Simulation summary

Formula; Space group; System; Method; Result
MgO; Fm-3m; osmium atom occupying a magnesium lattice site, charge +1, spin 1/2, about D4h symmetry; hybrid DFT (HSE06); "net unpaired spin on all magnesium atoms combined 0.01 electrons; net unpaired spin on all oxygen atoms combined 0.21 electrons; net unpaired spin on all osmium atoms combined 0.78 electrons"
baddeleyite (ZrO2); -; defect pair of a nitrogen atom occupying an oxygen lattice site and a magnesium atom occupying a zirconium lattice site, 0 charge state, spin-1/2, at the O site with 3 Zr neighbors at an average distance of 2.09 Å, near-C1 symmetry; hybrid DFT (HSE06); "net unpaired spin on all magnesium atoms combined 0.01 electrons; net unpaired spin on all nitrogen atoms combined 0.71 electrons; net unpaired spin on all oxygen atoms combined 0.28 electrons; net unpaired spin on all zirconium atoms combined 0.00 electrons"